Calculated properties

At the PBEsol ΔSCF on r2SCAN+rVV10 geometries level, an O atom (in CH3O3S; bonded to S) of the adsorbed product of the step OH* + MeSO3H → O3SMe* + H2O on hydroxylated anatase TiO2(001), with 4.7 terminal OH per nm² (coverage 0.78 per nm²) (remark: not checked against measurements; the real surface's full reconstruction is left out; the product may have lower forms) shows an O 1s XPS chemical shift from O bound to S in gas-phase methanesulfonic acid (MSA) of -1.06 eV. According to r2SCAN ΔSCF, an O atom (neighbours Ga at 1.96 Å (which has 5 O), Zn at 2.06 Å (5 O), In at 2.11 Å (5 O), In at 2.32 Å (5 O); 2.42 Å from the defect) at an O vacancy (charge +2; the missing O was bonded to 2 In, 1 Ga and 1 Zn; nearest metals In at 2.1 Å, Ga at 2.2 Å, In at 2.3 Å, Zn at 2.6 Å and In at 3.2 Å) in amorphous oxide with a metal composition of In:Ga:Zn = 2:3:1 (remark: not checked against measurements; a learned potential made the glass; without the cell's charged background, about 0.2 eV higher per unit of positive charge) has an O 1s core-level binding energy shift relative to the O average in the defect-free film of 0.55 eV. According to r2SCAN ΔSCF, Ge on Zr's site next to Ge on Zr's site in monoclinic ZrO2 (P21/c) (charge -2, atom: O with 1 Ge at 1.86 Å and 2 Zr at 2.20 to 2.24 Å, 1.9 Å from the defect) (remark: such values missed their lab check) has an O 1s core-level shift relative to the same site in the perfect crystal of -0.54 eV, an O 1s core-level shift with respect to the site-averaged pristine bulk value of -0.32 eV, an initial-state contribution to the O 1s core-level shift relative to the same site in the perfect crystal of -0.41 eV and a final-state term of the O 1s CLS (referenced to the equivalent site in the defect-free bulk) of -0.13 eV. At the r2SCAN ΔSCF level, an O atom (of a hydroxyl; neighbours Ga at 2.08 Å (which has 5 O), In at 2.18 Å (5 O), In at 2.38 Å (6 O); H at 0.989 Å; 0.99 Å from the defect) at interstitial H (charge +1; as a hydroxyl; nearest metals Ga at 2.4 Å, Zn at 2.5 Å, In at 2.6 Å, In at 2.8 Å and Zn at 3.4 Å) in amorphous In-Ga-Zn oxide (In:Ga:Zn = 1:4:1) (remark: a learned potential made the glass; without the cell's charged background, about 0.2 eV higher per unit of positive charge) shows an O 1s core-level binding energy shift relative to the O average in the defect-free film of 1.61 eV. According to r2SCAN ΔSCF, Si on Hf's site next to interstitial H in HfSiO4 (I41/amd) (charge +1, atom: O with 2 Si at 1.67 to 1.69 Å and 1 Hf at 2.19 Å, 1.7 Å from the defect) (remark: such values missed their lab check) has a binding-energy shift of the O 1s photoemission peak from its position in the defect-free material of 1.82 eV, an initial-state contribution to the O 1s core-level shift relative to the perfect crystal of 1.44 eV and a core-hole screening component of the oxygen 1s XPS chemical shift vs. the defect-free crystal of 0.38 eV. At the LAK ΔSCF on r2SCAN geometries level, an O atom (neighbours Zn at 1.94 Å (which has 4 O), In at 2.14 Å (5 O), In at 2.18 Å (6 O), In at 2.32 Å (4 O); 3.45 Å from the defect) at an O vacancy holding one H (charge -1; as H on metal; the missing O was bonded to 2 In and 2 Zn; nearest metals Zn at 1.5 Å, In at 1.7 Å, Zn at 2.1 Å, In at 2.5 Å and In at 3.5 Å) in amorphous In-Ga-Zn oxide (In:Ga:Zn = 2:1:3) (remark: not checked against measurements; a learned potential made the glass; it may ionize in a larger cell; metals trap two of the electrons, and in HSE06 such forms are almost never as stable as charge +1; without the cell's charged background, about 0.2 eV higher per unit of positive charge) shows an O 1s core-level binding energy shift relative to the O average in the defect-free film of -0.01 eV. At the r2SCAN ΔSCF level, a complex of an oxygen-site vacancy and an oxygen-site vacancy in wurtzite BeO (P63mc, #186) (charge -2, atom: O with 3 Be at 1.55 Å, 2.9 Å from the defect) (remark: such values missed their lab check) shows a binding-energy shift of the O 1s photoemission peak from its position in the defect-free material of -2.57 eV, an initial-state contribution to the O 1s core-level shift relative to the perfect crystal of -2.36 eV and a core-hole screening component of the oxygen 1s XPS chemical shift vs. the defect-free crystal of -0.21 eV. At the r2SCAN ΔSCF level, a complex of hafnium substituting for gallium and hydrogen in an interstitial position in beta-Ga2O3 (charge 0, on the Ga site with 6 O at 1.94 to 2.07 Å, atom: O with 2 Ga at 1.86 to 1.87 Å and 1 Hf at 2.05 Å, 2.1 Å from the defect) (remark: such values missed their lab check) shows an O 1s core-level shift relative to the same site in the perfect crystal of 0.27 eV, an O 1s core-level shift with respect to the site-averaged pristine bulk value of 0.39 eV, an initial-state contribution to the O 1s core-level shift relative to the same site in the perfect crystal of 0.32 eV and a final-state term of the O 1s CLS (referenced to the equivalent site in the defect-free bulk) of -0.05 eV.